Simulation summary

According to r2SCAN meta-GGA, BaNbF6 (barium niobium fluoride) (R-3m) has a heat of formation of -3.61 eV atom⁻¹.